{"formula": "hexagonal niobium chromium phosphide NbCrP(10-10)", "sg": "P-62m", "case": "5.5-Å-thick slab", "xc": "DFT-PBEsol", "net magnetic moment [μB/atom]": 0.29}
{"formula": "rhombohedral Co3Cu intermetallic", "sg": "R-3m", "case": "(11-20) slab, 7.4-Å-thick slab", "xc": "DFT-HSE06", "remark": "doubtful: the cells may be in different spin or electronic states, so their differences needn't come from the stated change", "net magnetic moment [μB/atom]": 1.50}
{"formula": "tetragonal Y2CoAl intermetallic", "sg": "P4/mmm", "case": "(110) slab, 9.6-Å-thick slab", "xc": "DFT-PBEsol", "net magnetic moment [μB/atom]": 0.03}
{"formula": "tetragonal ytterbium iron germanide YbFe2Ge2", "sg": "I4/mmm", "xc": "DFT-PBEsol", "net magnetic moment [μB/atom]": 0.45}
{"formula": "rhombohedral lanthanum iron tin oxide La2FeSnO6(11-20)", "sg": "R-3", "case": "8.7-Å-thick slab", "xc": "DFT-r2SCAN", "remark": "not the ground state", "net magnetic moment [μB/atom]": 0.47}
{"formula": "rhombohedral Nb2Co3Zn2 intermetallic", "sg": "R-3m", "case": "(0001) slab, 19.0-Å-thick slab", "xc": "BLYP", "net magnetic moment [μB/atom]": 0.10}
{"formula": "tetragonal sodium praseodymium titanium oxide NaPrTiO4(100)", "sg": "P4/nmm", "case": "3.7-Å-thick slab", "xc": "DFT-HSE06", "net magnetic moment [μB/atom]": 0.29}
{"formula": "monoclinic NiSiO3(001)", "sg": "C2/c", "case": "7.3-Å-thick slab", "xc": "BEEF-vdW", "net magnetic moment [μB/atom]": 0.40}
{"formula": "V2Pd5", "sg": "C2/c", "xc": "DFT-PBEsol", "net magnetic moment [μB/atom]": 0.13}
{"formula": "trigonal titanium manganese oxide TiMn2O6(10-10)", "sg": "P-31m", "case": "8.3-Å-thick slab", "xc": "DFT-PBEsol", "remark": "not the ground state", "net magnetic moment [μB/atom]": 0.67}
{"formula": "HfMnIrRh", "sg": "F-43m", "case": "(110) surface, 6.6 Å film", "xc": "DFT-HSE06", "net magnetic moment [μB/atom]": 1.18}
{"formula": "CeTiGe", "sg": "P4/nmm", "case": "(100) surface, 4.0 Å film", "xc": "DFT-r2SCAN", "remark": "doubtful: the cell isn't fully relaxed", "net magnetic moment [μB/atom]": 0.85}
{"formula": "orthorhombic SrLaCo intermetallic", "sg": "Cmcm", "case": "(100) slab, 5.9-Å-thick slab", "xc": "DFT-PBEsol", "remark": "doubtful: a label or description may not fit the structure that was computed", "net magnetic moment [μB/atom]": 0.22}
{"formula": "zincblende MnTe", "xc": "DFT (LDA)", "net magnetic moment [μB/atom]": 2.45}
{"formula": "monoclinic sodium plutonium chloride Na2PuCl6", "sg": "C2/m", "xc": "DFT-r2SCAN", "net magnetic moment [μB/atom]": 0.44}
{"formula": "orthorhombic MnCo2 intermetallic", "sg": "Cmcm", "case": "(010) slab, 6.3-Å-thick slab", "xc": "DFT-PBEsol", "remark": "doubtful", "net magnetic moment [μB/atom]": 0.53}
{"formula": "EuHCl", "sg": "P4/nmm", "xc": "DFT-PBEsol", "net magnetic moment [μB/atom]": 2.33}
{"formula": "cubic TiMnFeAl intermetallic", "sg": "F-43m", "xc": "DFT-PBEsol", "net magnetic moment [μB/atom]": 0.49}
{"formula": "triclinic VCaRbI5Cl", "sg": "P1", "xc": "DFT-r2SCAN", "net magnetic moment [μB/atom]": 0.22}
{"formula": "trigonal ZrNbMn4 intermetallic", "sg": "P-3m1", "case": "(10-10) slab, 12.5-Å-thick slab", "xc": "DFT-r2SCAN", "net magnetic moment [μB/atom]": 1.80}
{"formula": "cubic RhPtNiGa intermetallic", "sg": "F-43m", "xc": "DFT-r2SCAN", "net magnetic moment [μB/atom]": 0.28}
{"formula": "monoclinic potassium manganese chloride KMnCl3(001)", "sg": "P21/m", "case": "8.0-Å-thick slab", "xc": "HISS", "remark": "not the ground state", "net magnetic moment [μB/atom]": 1.00}
{"formula": "cubic TaMnRuGa intermetallic", "sg": "F-43m", "xc": "PBEsol+SOC", "net magnetic moment [μB/atom]": 0.23}
{"formula": "MoCo8", "sg": "I4/mmm", "case": "(001) surface, 7.0 Å film", "xc": "DFT-PBEsol", "remark": "doubtful", "net magnetic moment [μB/atom]": 1.10}
{"formula": "monoclinic VCaAs2O8", "sg": "C2/m", "xc": "DFT-PBEsol", "net magnetic moment [μB/atom]": 0.08}
{"formula": "monoclinic Co3AgCu2 intermetallic", "sg": "Pm", "xc": "DFT-HSE06", "net magnetic moment [μB/atom]": 1.04}
{"formula": "orthorhombic vanadium titanium molybdenum oxide V2TiMoO8", "sg": "Immm", "xc": "DFT-r2SCAN", "net magnetic moment [μB/atom]": 0.33}
{"formula": "hexagonal ErCuPb intermetallic", "sg": "P63mc", "xc": "PBEsol+SOC", "net magnetic moment [μB/atom]": 0.82}
{"formula": "rhombohedral NpO2F2", "sg": "R-3m", "case": "2D sheet, 2 layers thick", "xc": "HSE12s", "net magnetic moment [μB/atom]": 0.20}
{"formula": "cubic NbFePbBaO6", "sg": "F-43m", "xc": "MGGAC", "net magnetic moment [μB/atom]": 0.50}
{"formula": "tetragonal iron silicide Fe5Si(110)", "sg": "P4/mmm", "case": "7.9-Å-thick slab", "xc": "DFT-HSE06", "net magnetic moment [μB/atom]": 2.32}
{"formula": "rhombohedral tantalum vanadium telluride TaV3Te8", "sg": "R-3m", "xc": "rev-vdW-DF2", "net magnetic moment [μB/atom]": 0.27}